First-principles data

rev-vdW-DF2 run on atomic N adsorbed on bare NiSi(010), in the setting Pnma, whose b is the shortest axis, coverage 0.89 per nm² (remark: the thin slab distorts; the surface is metastable, as it has a lower form) finished: closest bonding distance of adsorbate N to surface Si = 1.74 Å
rev-vdW-DF2 run on NH2 adspecies on the Si termination of CoSi2(111) finished: shortest interfacial N–Si bond, adsorbate N to surface Si = 1.79 Å, shortest interfacial N–Co bond, adsorbate N to surface Co = 2.08 Å, intramolecular N–H bond length of the adsorbed species = 1.02 Å
r2SCAN+rVV10 run on NEt3 adsorbed on dried amorphous SiO2, with strained, exposed Si and 1.4 free OH per nm², coverage 0.69 per nm², intact (remark: one small patch, and a learned potential made the glass; the surface is metastable, as it has a lower form) finished: closest bonding distance of adsorbate N to surface Si = 1.96 Å, largest C-N bond length change, adsorbed minus free molecule = 0.071 Å, largest C-H bond length change, adsorbed minus free molecule = -0.015 Å
r2SCAN+rVV10 run on N2H4 adsorbed on amorphous Si3N4 with 4.3 NH2 and 4.3 NH per nm², molecularly adsorbed at 0.86 per nm² (remark: one small patch, and a learned potential made the glass; the surface is metastable, as it has a lower form) finished: closest bonding distance of adsorbate N to surface Si = 2.05 Å, minimum H···N distance of the N–H···N hydrogen bonds donated by the adsorbate = 1.99 Å, largest N-H bond length change, adsorbed minus free molecule = 0.018 Å, maximum change in N–N bond length upon adsorption = 0.004 Å